crystal & case & theory & remark & ²⁹Si isotropic hyperfine coupling constant [MHz] & axial spin-dipolar term b of the ²⁹Si A-tensor (A∥ = a_iso + 2b) [MHz] \\
\hline
c-silicon & tungsten at an interstitial site (W_i), charge +1, spin 1/2, about C3v symmetry, nucleus: Si with 4 Si at 2.35 to 2.36 Å, 4.53 Å from the atom with the most spin, mean of 3 alike & hybrid DFT (HSE06) & sensitive to the k-mesh; the isotropic part lacks core polarization & -8.43 & -0.44 \\
4H-silicon carbide & nickel replacing silicon (Ni_Si), 4H polytype, charge 0, spin 1, on the hexagonal site of Si, about Cs symmetry, nucleus: Si with 4 C at 1.87 to 1.89 Å, 3.11 Å from the atom with the most spin, mean of 2 alike & PBEsol on HSE06 geometries & the isotropic part lacks core polarization & -7.95 & -0.84 \\
β-silicon nitride & phosphorus replacing silicon (P_Si), charge 0, spin 1/2, about C1 symmetry, nucleus: Si with 4 N at 1.73 Å, 4.9 Å from the atom with the most spin & hybrid DFT (HSE06) & this charge is never the stable one; the isotropic part lacks core polarization & -35.2 & -1.86 \\